DFT results

LAK on r2SCAN geometries run on low-density amorphous InGaZnO₄ (5.53 g/cm³), O atom (bonded to 2 In and 1 Ga; to 2 In and 2 Ga without the defect; 3.01 Å from the defect) at interstitial H (charge -1; as a hydroxyl; nearest metals Ga at 2.3 Å, Ga at 2.4 Å, Ga at 3.0 Å, Ga at 3.0 Å and Ga at 3.1 Å) (remark: such values missed their lab check; a learned potential made the glass; metals trap two of the electrons, and in HSE06 such forms are almost never as stable as charge +1; includes a lasting rearrangement of the glass; the sign means little, as η is near 1) finished: ¹⁷O QCC (C_Q) = -2.83 MHz
r2SCAN+rVV10 run on hydroxylated wurtzite ZnO(0001) (5.6 bridging OH/nm²), surface Zn atom (bonded to 4 O; 1.3 Å below the adsorbate-free surface's top heavy atom; one of 2 alike) beside the adsorbed product of the step O-H* + AlCl3 → O-AlCl2* + HCl, surface coverage 0.92 nm⁻² (remark: the slab has an unscreened polarization field; the product may have lower forms) finished: minimum bond distance r_min(Zn–O) = 1.96 Å, longest Zn-O bond distance = 2.04 Å
PBEsol on r2SCAN geometries run on TiAl₃ (space group I4/mmm), point defect Mn_Ti, chemical potentials bounded by the elemental phases or spontaneous vacancy formation, competing compounds not considered (remark: not checked against measurements) finished: E_sol(Mn), Ti-rich, μ_Mn = E_bulk(Mn) = 1.18 eV, E_sol(Mn), Al-rich, μ_Mn = E_bulk(Mn) = -0.43 eV
r2SCAN+rVV10 run on polar orthorhombic (Pca21) ZrO2 with Ce on 6.25% of the cation sites, (001) film at +2% biaxial strain, one quasi-random Zr30Ce2O64 cell, single domain, axis 1 the long one and 3 along the polarization as counted from fluorite (remark: not checked against measurements) finished: substrate-clamped piezoelectric constant d33,f in the out-of-plane direction = -7.11 pm/V
DD-RSH-CAM run on polar orthorhombic ZrO₂, point defect Bi_Zr finished: nearest-neighbour distance dNN of Bi (neighbour: O), charge +1 = 2.04 Å, Bi off-site displacement, q = +1 = 0.06 Å, nearest-neighbour distance dNN of Bi (neighbour: O), charge -1 = 2.19 Å, Bi off-site displacement, q = -1 = 0.10 Å
RPBE//rev-vdW-DF2 run on reaction Al(iPr-amd)(CH3)2* → Al(iPr-amd)(CH3)* + CH3* on Cu(111), iPr-amd: N,N'-diisopropylacetamidinate finished: ETS relative to the gas-phase reactant = 2.05 eV
ωB97X-D3(BJ) run on gaseous B(OH)2⁻, singlet, anion of: dihydroxoboron finished: Hirshfeld charge on B = -0.47 e, Hirshfeld charge per hydroxo ligand = -0.26 e
LAK on r2SCAN geometries run on a-InGaZnO (In:Ga:Zn = 3:1:2), O atom (bonded to 1 In and 3 Zn; 3.10 Å from the defect) at an O vacancy (charge 0; the missing O was bonded to 1 In, 1 Ga and 2 Zn; nearest metals Ga at 1.7 Å, In at 1.9 Å, Zn at 2.4 Å, Zn at 2.9 Å and Zn at 2.9 Å) (remark: such values missed their lab check; a learned potential made the glass; includes a lasting rearrangement of the glass) finished: ¹⁷O QCC (C_Q) = -1.95 MHz
optB88-vdW//rev-vdW-DF2 run on the reaction RuF* → Ru* + F* on Ru/Si-terminated CsCl-type RuSi(110) (remark: this method puts whole depositions too far uphill) finished: reaction energy for separately adsorbed reactants and products = 0.02 eV
a collision-limit estimate on CCSD(T)//PBE0-D3(BJ) run on gas-phase reaction AlH2(SH) → AlH2 + SH (remark: not checked against measurements) finished: upper-bound log10 k(p→∞) at 200 °C, with k in s⁻¹ = -27.0, upper-bound log10 k(p→∞) at 300 °C, with k in s⁻¹ = -19.3, upper-bound log10 k(p→∞) at 400 °C, with k in s⁻¹ = -13.9
r2SCAN + T-matrix and Boltzmann transport run on 3C-SiC, point defect Sc_C, q = +1, off-site relaxation to a geometry resembling Sc_i + neighboring vacancy, w/o free-carrier scattering (remark: this method missed its lab check on dopants that give free carriers; the defect's scattering is probably a little low; may not be converged in the phonon mesh) finished: defect density required to reduce the lattice thermal conductivity by 10% at 300 K = 2.6e+18 cm⁻³, defect density required to reduce the lattice thermal conductivity by 50% at 300 K = 4.7e+19 cm⁻³
r2SCAN+rVV10 run on SiCO glass without hydrogen (carbon content 9 at.%, represented by Si₄₂C₁₀O₆₄), one Xe atom, diffusion-path bottleneck for a single cell, surrounding ring of 12 Si, 1 C and 11 O, nearest atom of the undisturbed glass 2.75 Å from the centre, closest gas–glass pair Xe–O at 2.95 Å, evaluated at the transition state (remark: the glass is a bond-switching model; the top is approximate, as no saddle converged) finished: q_Bader(Xe) = 0.05 e, greatest distance moved by any atom of the glass = 0.24 Å, glass-network distortion energy ΔE_dist = 0.14 eV
r2SCAN run on Li4Ba3Bi4 (space group Immm), r2SCAN structure, axes a < b < c (remark: without dispersion, so weakly bound layers or chains may lie too far apart) finished: ballistic conductance per unit area across the (001) plane = 0.0172 ×10¹⁵ S/m², ballistic conductance per unit area across the (100) plane = 0.0514 ×10¹⁵ S/m², ballistic conductance per unit area across the (010) plane = 0.0874 ×10¹⁵ S/m², ballistic conductance per unit area across the (110) plane = 0.0675 ×10¹⁵ S/m², ballistic conductance per unit area across the (101) plane = 0.0501 ×10¹⁵ S/m², ballistic conductance per unit area across the (011) plane = 0.0807 ×10¹⁵ S/m²
ωB97M(2)//PBE0-D3(BJ) run on gas-phase reaction Ir(hfac)(C2H4)2 + H2 → IrH(C2H4)2 + Hhfac, hfac: hexafluoroacetylacetonato (remark: not checked against measurements) finished: enthalpy of reaction at 298 K = 168.9 kJ mol⁻¹
PBEsol on rescaled r2SCAN geometries (VASP) run on Ge (space group Fd3̄m), Sb_Ge at the (111) extrinsic stacking fault, charge state 0, with its electron or hole retained, as under heavy doping (remark: not checked against measurements) finished: E_seg at the site nearest the fault plane, negative for binding = -0.011 eV, segregation energy at the lowest-energy site near the fault (negative = bound) = -0.048 eV
optB88-vdW//rev-vdW-DF2 run on MoOBr/Mo(321) (remark: the same calculation in rev-vdW-DF2 missed its lab check on binding energies; some starts fell apart, so it may be short-lived) finished: harmonic Gibbs free energy of adsorption at 10 Pa and 200 °C = -5.45 eV, harmonic Gibbs free energy of adsorption at 10 Pa and 300 °C = -5.16 eV, harmonic Gibbs free energy of adsorption at 10 Pa and 400 °C = -4.86 eV
ωB97X-D3(BJ) run on gaseous PdCp(allyl)⁺, doublet, cation of: (allyl)(cyclopentadienyl)palladium finished: energy of zero-point vibrations = 4.238 eV
PBEsol run on CaPtSb (space group Pnma), r2SCAN structure, axes b < a < c finished: ballistic conductance per unit area across the (111) plane = 0.435 ×10¹⁵ S/m²
PBEsol run on HfO2 (space group P21/c), baddeleyite structure, axes a < b < c, β = 100°, in biaxial tension in (001), equal strains in the plane, free along its normal finished: average in-plane true stress at 0.8% biaxial strain = 3.37 GPa, average in-plane true stress at 2% biaxial strain = 8.19 GPa, average in-plane true stress at 4% biaxial strain = 15.3 GPa, average in-plane true stress at 5% biaxial strain = 18.0 GPa, average in-plane true stress at 6% biaxial strain = 19.7 GPa
HSE06 run on C (space group Fd-3m), O on C's site, charge +1, 1 unpaired electron (remark: from a small supercell, whose images affect the defect strongly) finished: O–C distance to the 3 nearest C neighbors = 1.52 Å, O–C bond-stretching force constant (3 nearest C neighbours) = 3.9 eV/Å², 4th shortest O–C interatomic distance = 2.08 Å, bond-stretching force constant k between O and its 4th closest C atom = 5.9 eV/Å²
r2SCAN run on Al (space group Fm-3m), Cu-Cu pair (Cu on Al's site), 108-site supercell, 4.01 Å apart, on lattice sites 3.99 Å apart, sharing 4 host neighbours (remark: this method missed its lab check on indium's pairs in Cu and Ag; may not be converged with the k-mesh) finished: pair binding energy (positive when binding is favorable) = 0.005 eV
r2SCAN-D4/SMD//B3LYP-D4 with no outer waters run on formation of [Sr(H₃SiO₄)(H₂O)₆]⁺ from [Sr(H₂O)₉]²⁺ and H₃SiO₄⁻ with release of 3 H₂O in aqueous solution, ligand, in any protonation state: silicate (remark: the same calculation in ωB97M-V/SMD missed its lab check; the method's mean absolute error on like measurements is 8.8 log units) finished: log10 of the complex formation constant at 25 °C = 5.1
RPBE ΔSCF on r2SCAN+rVV10 geometries run on bare NiAl(110) surface, P atom (bonded to 2 Ni and 2 Al of the surface) of reacted PCl3 (split into P (on Al and Ni) and 3 × Cl (on Al and Ni)), surface coverage 1.08 nm⁻² (remark: its lab check passed, but had no case like this; other products may be lower) finished: P 2p3/2 BE (vs. EF, one-point calibration to experiment) = 127.98 eV
r2SCAN with semicore states run on a-InGaZnO (In:Ga:Zn = 2:1:1), In atom (bonded to 5 O at 2.03 to 2.39 Å), defect-free, melt-quenched sample 6 (remark: such values missed their lab check, which had only other elements; a learned potential made the glass) finished: QCC C_Q for In-115 = 198 MHz